Computed values

crystal	symmetry	case	theory	remark	bulk elastic modulus [GPa]
InRu2P	Cmcm	-	MACE-MPA-0 (machine-learned potential)	doubtful: it relaxed to a cell whose proportions differ from the given one's by over 8%	134
He	P6$_{3}$/mmc, No. 194	at 1.5 GPa	r2SCAN+D3(BJ)	-	7
Mo$_{3}$CAs	Cmcm, No. 63	-	DFT-PBEsol	-	239
Sc-Co-Cu-Ga compound Sc$_{4}$CoCu$_{2}$Ga	R$\bar{3}$m, No. 166	-	PET-OMat-S (machine-learned potential)	-	91
lanthanum zinc platinum oxide (La$_{2}$ZnPtO$_{6}$)	C2/m, No. 12	-	MACE-MPA-0 (machine-learned potential)	-	139
TaGe	Immm	-	DFT-PBEsol	-	173
Mn5PtCo6	Cmmm	-	MACE-MPA-0 (machine-learned potential)	-	173
ScAgLiAl	F-43m	-	DFT-HSE06	-	79